Q: What does GW (G0W0 from r2SCAN) give for ordered Ba0.5Sr2.5SiO5 (#42) ((001) biaxial strain, ε = -2.4%)?
A: The calculated minimum direct energy gap is 5.703 eV.

Task: estimate the rMS-RPBEl result for ordered Mg0.25Cd0.75Se0.25Te0.75 (#156) (under uniaxial strain of -1.5% in the [11-20] direction).
Answer: calculated minimum direct energy gap 0.810 eV